DFT results

Q: What does DFT-PBE give for the (11-20) surface of Cu2InAlSe4 [P-3m1] (3.9 Å film)?
A: The mean distance to the nearest neighbour is 2.378 Å, the distance between the film's outermost nuclei is 2.817 Å and the shortest distance between two atoms is 2.309 Å.

Q: What does DFT-PBEsol give for the (001) face of C49 ZrSi₂ (t_film = 5.5 Å)?
A: The mean distance to the nearest neighbour is 2.530 Å, the distance between the film's outermost nuclei is 3.816 Å and the shortest distance between two atoms is 2.372 Å.

Q: What does DFT (LDA) give for the (010) face of scandium indium nitride (ScInN₂) [C2/m, no. 12] (t_film = 4.8 Å)?
A: The mean distance to the nearest neighbour is 2.171 Å, the distance between the film's outermost nuclei is 3.297 Å and the shortest distance between two atoms is 2.034 Å.

Q: What does DFT-PBEsol give for the (001) surface of PtPdTe4 [P21/c] (9.8 Å film)?
A: The mean distance to the nearest neighbour is 2.684 Å, the distance between the film's outermost nuclei is 8.366 Å and the shortest distance between two atoms is 2.655 Å.

Task: estimate the DFT-PBEsol result for the (100) face of FeCo₄ intermetallic [C2/m, no. 12] (t_film = 10.7 Å).
Answer: mean distance to the nearest neighbour 2.413 Å, distance between the film's outermost nuclei 9.749 Å and shortest distance between two atoms 2.393 Å

Q: What does DFT-PBEsol give for the (010) face of Cu₂Al₃ intermetallic [C2/m, no. 12] (t_film = 4.4 Å)?
A: The mean distance to the nearest neighbour is 2.549 Å, the distance between the film's outermost nuclei is 3.480 Å and the shortest distance between two atoms is 2.540 Å.

Task: estimate the DFT-PBE result for the (001) surface of MnP-type ZrTe [Pnma] (7.0 Å film).
Answer: mean distance to the nearest neighbour 2.897 Å, distance between the film's outermost nuclei 5.875 Å and shortest distance between two atoms 2.877 Å

Task: estimate the DFT-r2SCAN result for the (010) face of Mg₂Cu intermetallic [Fddd, no. 70] (t_film = 6.7 Å).
Answer: mean distance to the nearest neighbour 2.593 Å, distance between the film's outermost nuclei 5.942 Å and shortest distance between two atoms 2.492 Å

Task: estimate the DFT-PBEsol result for the (100) face of niobium tungsten molybdenum silicide (NbWMoSi₆) [Fmm2, no. 42] (t_film = 4.6 Å).
Answer: mean distance to the nearest neighbour 2.516 Å, distance between the film's outermost nuclei 2.677 Å and shortest distance between two atoms 2.475 Å

Task: estimate the DFT-PBEsol result for the (101̄0) face of bromellite (BeO) (t_film = 4.7 Å).
Answer: mean distance to the nearest neighbour 1.517 Å, distance between the film's outermost nuclei 3.459 Å and shortest distance between two atoms 1.513 Å

Task: estimate the DFT-PBE result for a film, in (101̄0) orientation, of Ni (about 9 Å thick, with copper in place of the outermost nickel).
Answer: mean distance to the nearest neighbour 2.476 Å, height between the outermost atoms 7.191 Å and distance from a replaced site to the nearest atom of the rest of the film 2.500 Å

Q: What does DFT-PBEsol give for the (11-20) surface of In2GaAl2As5 [R3m] (6.2 Å film)?
A: The mean distance to the nearest neighbour is 2.483 Å, the distance between the film's outermost nuclei is 4.850 Å and the shortest distance between two atoms is 2.426 Å.

Task: estimate the DFT-r2SCAN result for the (100) face of tungsten germanide (WGe₂) [I4/mmm, no. 139] (t_film = 5.0 Å).
Answer: mean distance to the nearest neighbour 2.542 Å, distance between the film's outermost nuclei 3.539 Å and shortest distance between two atoms 2.380 Å

Q: What does DFT-PBE give for the (110) surface of HgTe [F-43m] (9.4 Å film)?
A: The mean distance to the nearest neighbour is 2.808 Å, the distance between the film's outermost nuclei is 7.558 Å and the shortest distance between two atoms is 2.801 Å.

Task: estimate the DFT-PBEsol result for the (112̄0) face of InAlAsSb [R3m, no. 160] (t_film = 7.8 Å).
Answer: mean distance to the nearest neighbour 2.644 Å, distance between the film's outermost nuclei 6.152 Å and shortest distance between two atoms 2.457 Å

Task: estimate the DFT-PBEsol result for the (0001) face of Nb₂WMo₂ intermetallic [R3̄m, no. 166] (t_film = 13.8 Å).
Answer: mean distance to the nearest neighbour 2.661 Å, distance between the film's outermost nuclei 12.32 Å and shortest distance between two atoms 2.478 Å

Q: What does DFT-PBE give for a sheet of HfSnS2SeTe?
A: The mean distance to the nearest neighbour is 2.628 Å, the height between the outermost atoms is 3.389 Å, the lattice constant a is 7.558 Å, the lattice constant b is 7.611 Å, the mean distance from Sn to its 6 nearest neighbours is 2.775 Å and the mean distance from Hf to its 6 nearest neighbours is 2.684 Å.

Task: estimate the DFT-PBEsol result for a 2D slab of zinc tin iodide (ZnSnI₆).
Answer: mean distance to the nearest neighbour 2.818 Å, height between the outermost atoms 3.313 Å, lattice constant a 7.076 Å and mean distance from I to its 2 nearest neighbours 2.841 Å

Task: estimate the DFT-PBEsol result for the (112̄0) face of sodium indium selenide (NaInSe₂) [R3̄m, no. 166] (t_film = 7.9 Å).
Answer: mean distance to the nearest neighbour 2.687 Å, distance between the film's outermost nuclei 6.857 Å and shortest distance between two atoms 2.601 Å

Q: What does DFT-PBEsol give for the (110) surface of WMo6 [C2/m] (12.9 Å film)?
A: The mean distance to the nearest neighbour is 2.622 Å, the distance between the film's outermost nuclei is 11.91 Å and the shortest distance between two atoms is 2.507 Å.

Q: What does DFT-PBEsol give for the (0001) surface of Ta2MoCo9 [R-3m] (12.3 Å film)?
A: The mean distance to the nearest neighbour is 2.447 Å, the distance between the film's outermost nuclei is 10.20 Å and the shortest distance between two atoms is 2.405 Å.

Task: estimate the DFT-PBEsol result for a film, in (001) orientation, of Sn (about 9 Å thick, with silicon in place of the outermost tin).
Answer: mean distance to the nearest neighbour 2.825 Å, height between the outermost atoms 7.442 Å and distance from a replaced site to the nearest atom of the rest of the film 2.684 Å

Q: What does DFT-PBE give for the (100) face of Pd₂Ni₃ intermetallic [C2/m, no. 12] (t_film = 7.4 Å)?
A: The mean distance to the nearest neighbour is 2.520 Å, the distance between the film's outermost nuclei is 6.441 Å and the shortest distance between two atoms is 2.497 Å.

Task: estimate the DFT-PBE result for the (110) surface of zinc-blende BP [F-43m] (8.0 Å film).
Answer: mean distance to the nearest neighbour 1.929 Å, distance between the film's outermost nuclei 6.718 Å and shortest distance between two atoms 1.898 Å

Q: What does DFT-PBEsol give for the (010) surface of marcasite-type RuTe2 [Pnnm] (16.0 Å film)?
A: The mean distance to the nearest neighbour is 2.582 Å, the distance between the film's outermost nuclei is 14.52 Å and the shortest distance between two atoms is 2.492 Å.

Task: estimate the DFT-PBEsol result for the (100) face of RuCuAl₄ intermetallic [I422, no. 97] (t_film = 11.9 Å).
Answer: mean distance to the nearest neighbour 2.492 Å, distance between the film's outermost nuclei 10.24 Å and shortest distance between two atoms 2.439 Å

Task: estimate the DFT-PBEsol result for the (110) surface of GeSiO4 [I41md] (8.6 Å film).
Answer: mean distance to the nearest neighbour 1.768 Å, distance between the film's outermost nuclei 8.368 Å and shortest distance between two atoms 1.704 Å

Q: What does DFT-PBEsol give for the (001) face of CoAl₅ intermetallic [P2/m, no. 10] (t_film = 13.0 Å)?
A: The mean distance to the nearest neighbour is 2.573 Å, the distance between the film's outermost nuclei is 11.25 Å and the shortest distance between two atoms is 2.516 Å.

Q: What does DFT-PBEsol give for a film, in (001) orientation, of yttrium nitride (YN) (about 15 Å thick, with titanium in place of the outermost yttrium)?
A: The mean distance to the nearest neighbour is 2.169 Å, the height between the outermost atoms is 11.66 Å and the distance from a replaced site to the nearest atom of the rest of the film is 1.891 Å.

Task: estimate the PBE+D3(BJ) result for a sheet of CaNiPI [R3m] (2 layers).
Answer: mean distance to the nearest neighbour 2.623 Å, height between the outermost atoms 11.56 Å and mean spacing of the layers 7.375 Å

Q: What does DFT-r2SCAN give for the (110) face of tetragonal zircon BiVO₄ [I4₁/amd, no. 141] (t_film = 5.2 Å)?
A: The mean distance to the nearest neighbour is 1.797 Å, the distance between the film's outermost nuclei is 4.432 Å and the shortest distance between two atoms is 1.653 Å.

Q: What does DFT-PBE give for the (112̄0) face of magnesium zinc oxide (MgZnO₂) [R3̄m, no. 166] (t_film = 6.1 Å)?
A: The mean distance to the nearest neighbour is 2.011 Å, the distance between the film's outermost nuclei is 4.484 Å and the shortest distance between two atoms is 1.992 Å.